Q: What does RPBE give for a (001)-oriented Hg3PdMo4Nb4 surface (C2/m) (slab: large)?
A: The H adsorption energy (RPBE) is -0.40 eV.

Q: What does RPBE give for a (041)-oriented Co5Si3 surface (Pbam) (slab: large)?
A: The H adsorption energy (RPBE) is -0.61 eV.

Q: What does RPBE give for the (20-1) surface of WAs2 (C2/m)?
A: The H adsorption energy (RPBE) is -0.08 eV, the RPBE-calculated adsorption energy E_ads for OH is 0.31 eV and the E_ads(H) − E_ads(OH) (RPBE) is -0.39 eV.

Task: estimate the RPBE result for a (10-10)-oriented NiTaAs2 surface (P6_3/mmc).
Answer: H adsorption energy (RPBE) 0.23 eV

Q: What does RPBE give for the (001) surface of NdCo2Al (Pmma)?
A: The H adsorption energy (RPBE) is -0.47 eV, the N adsorption energy (RPBE) is -0.73 eV and the ΔE_H* − ΔE_N* (RPBE) is 0.26 eV.

Task: estimate the RPBE result for a (111)-oriented Ag3Pt surface (Pm-3m).
Answer: H adsorption energy (RPBE) -0.25 eV

Q: What does RPBE give for a (11-1)-oriented SnRu2Tm2 surface (C2/c)?
A: The H adsorption energy (RPBE) is -0.63 eV, the RPBE-calculated adsorption energy E_ads for NH2 is -0.72 eV and the E_ads(H) − E_ads(NH2) (RPBE) is 0.09 eV.

Task: estimate the RPBE result for a (112)-oriented ZnTiGe surface (I4/mmm) (slab: large).
Answer: H adsorption energy (RPBE) -0.27 eV, N adsorption energy (RPBE) -0.12 eV and ΔE_H* − ΔE_N* (RPBE) -0.15 eV

Q: What does RPBE give for a (11-21)-oriented epsilon-tungsten hemicarbide surface?
A: The H adsorption energy (RPBE) is -0.86 eV.

Task: estimate the RPBE result for a (001)-oriented Al18Zn2Hf3Mg surface (Pmm2) (slab: large).
Answer: H adsorption energy (RPBE) 0.20 eV, N adsorption energy (RPBE) -0.92 eV and ΔE_H* − ΔE_N* (RPBE) 1.12 eV

Task: estimate the RPBE result for a (111)-oriented Pb6LaCa surface (Fm-3m) (slab: large).
Answer: H adsorption energy (RPBE) 0.47 eV, RPBE-calculated adsorption energy E_ads for CO -0.51 eV and E_ads(H) − E_ads(CO) (RPBE) 0.99 eV

Q: What does RPBE give for a (111)-oriented Rh6NiMg4As6 surface (P4_2/mmc)?
A: The H adsorption energy (RPBE) is -0.25 eV, the RPBE-calculated adsorption energy E_ads for CH3 is 0.81 eV and the E_ads(H) − E_ads(CH3) (RPBE) is -1.06 eV.

Q: What does RPBE give for a (001)-oriented PbPt6Mg5 surface (P4/nmm)?
A: The H adsorption energy (RPBE) is 0.07 eV.

Q: What does RPBE give for a (0001)-oriented GaPt4Ir2Th2 surface (R-3m)?
A: The H adsorption energy (RPBE) is -0.51 eV, the RPBE-calculated adsorption energy E_ads for CH3 is 0.45 eV and the E_ads(H) − E_ads(CH3) (RPBE) is -0.96 eV.

Task: estimate the RPBE result for a (110)-oriented AlFeCo2 surface (P4/mmm).
Answer: H adsorption energy (RPBE) -0.52 eV, N adsorption energy (RPBE) -0.45 eV and ΔE_H* − ΔE_N* (RPBE) -0.07 eV

Task: estimate the RPBE result for a (110)-oriented In3ZnPd2Rh2 surface (Pn-3m).
Answer: H adsorption energy (RPBE) -0.23 eV

Task: estimate the RPBE result for a (11-20)-oriented Mo6NdAs2S6 surface (R-3).
Answer: H adsorption energy (RPBE) -0.16 eV

Q: What does RPBE give for a (100)-oriented orthorhombic plumbous oxide surface?
A: The H adsorption energy (RPBE) is 1.34 eV.

Q: What does RPBE give for RhPt4Ga2 (Ibam)?
A: The H adsorption energy (RPBE) is -0.35 eV.

Q: What does RPBE give for a (111)-oriented AlPt3 surface (Pm-3m)?
A: The H adsorption energy (RPBE) is -0.51 eV, the RPBE-calculated adsorption energy E_ads for OH is 0.12 eV and the E_ads(H) − E_ads(OH) (RPBE) is -0.63 eV.

Q: What does RPBE give for a (11-20)-oriented Chevrel-phase Mo6NdS8 surface?
A: The H adsorption energy (RPBE) is 0.19 eV.

Task: estimate the RPBE result for a (111)-oriented Zn3Ni surface (Pm-3m) (remark: relaxed again to a volume 8% larger than its try's).
Answer: H adsorption energy (RPBE) 0.06 eV

Q: What does RPBE give for a (103)-oriented Sn10In12Mg2PTe23 surface (Imm2) (remark: relaxed again to a volume 8% larger than its try's)?
A: The H adsorption energy (RPBE) is -0.03 eV, the RPBE-calculated adsorption energy E_ads for OH is 0.26 eV and the E_ads(H) − E_ads(OH) (RPBE) is -0.29 eV.

Task: estimate the RPBE result for the (0001) surface plane of ikunolite (Bi4S3).
Answer: H adsorption energy (RPBE) 0.90 eV, RPBE-calculated adsorption energy E_ads for OH 0.96 eV and E_ads(H) − E_ads(OH) (RPBE) -0.05 eV